Simulation summary

An O atom (in Cl3MoO; bonded to Mo, and to Ru of the surface) of the adsorbed product of the step MoOCl4 → MoOCl3* + Cl* on uncovered (0001) face of ruthenium (coverage 0.99 per nm²) was studied in r2SCAN on r2SCAN+rVV10 geometries (remark: the product may have lower forms), where its atoms-in-molecules (AIM) charge on O in the ground state equals -0.85 e, its Q$_{Bader}$ of O (final state, incl. core-hole charge) equals -0.64 e and its extra electrons in the adsorbate's Bader volumes with the core hole relative to the ground state (overestimate of charge transfer) equals 0.93.